Calculated properties

Calculations on vacancy-assisted diffusion of substitutional Pd on Pt sites in face-centered cubic Pt (path: the lowest for long-range travel) with GGA-PBEsol (remark: a rival form or path lies close; this method missed its lab check) yield a ΔP_min, lowest principal value of the transition-state elastic dipole tensor less the orientational average of the ground-state one (P > 0 for expansion) of 0.1 eV, a ΔP2 (ΔP1 ≤ ΔP2 ≤ ΔP3), principal values of the saddle-point elastic dipole minus the orientation-averaged ground-state dipole, positive = expansive of 2.9 eV and a largest eigenvalue of ΔPij = Pij(saddle) − ⟨Pij(ground state)⟩ averaged over orientations (positive for lattice expansion) of 11.6 eV.

With HSE, we obtain for diffusion of interstitial Si in zinc-blende AlAs in F-43m (path: the lowest for long-range travel, charge +2) (remark: not checked against measurements) a ΔP_min, lowest principal value of the transition-state elastic dipole tensor less the orientational average of the ground-state one (P > 0 for expansion) of 1.4 eV, a ΔP2 (ΔP1 ≤ ΔP2 ≤ ΔP3), principal values of the saddle-point elastic dipole minus the orientation-averaged ground-state dipole, positive = expansive of 4.7 eV and a largest eigenvalue of ΔPij = Pij(saddle) − ⟨Pij(ground state)⟩ averaged over orientations (positive for lattice expansion) of 4.7 eV.

Calculations on diffusion of interstitial Hf in anatase TiO₂ (path: the lowest for long-range travel, charge +4) with GGA-PBEsol (remark: not checked against measurements) yield a ΔP_min, lowest principal value of the transition-state elastic dipole tensor less the orientational average of the ground-state one (P > 0 for expansion) of -12.6 eV, a ΔP2 (ΔP1 ≤ ΔP2 ≤ ΔP3), principal values of the saddle-point elastic dipole minus the orientation-averaged ground-state dipole, positive = expansive of -2.2 eV and a largest eigenvalue of ΔPij = Pij(saddle) − ⟨Pij(ground state)⟩ averaged over orientations (positive for lattice expansion) of 5.3 eV.

With GGA-PBEsol, we obtain for diffusion of interstitial Ag in rutile GeO₂ in P4₂/mnm (path: the lowest for long-range travel along one line, charge +1) (remark: a rival form or path lies close; not checked against measurements) a ΔP_min, lowest principal value of the transition-state elastic dipole tensor less the orientational average of the ground-state one (P > 0 for expansion) of -3.3 eV, a ΔP2 (ΔP1 ≤ ΔP2 ≤ ΔP3), principal values of the saddle-point elastic dipole minus the orientation-averaged ground-state dipole, positive = expansive of 1.2 eV and a largest eigenvalue of ΔPij = Pij(saddle) − ⟨Pij(ground state)⟩ averaged over orientations (positive for lattice expansion) of 9.1 eV.